Computed values

Compound & Symmetry & Functional & Anisotropic Eliashberg Tc with the r2SCAN functional (incl. SOC correction, if any) [K] \\
\hline
Ba2Nb5O9 & P4/mmm & anisotropic Eliashberg theory in r2SCAN & 1.7 \\
B2 RuSi & - & anisotropic Eliashberg theory in r2SCAN & 0.0 \\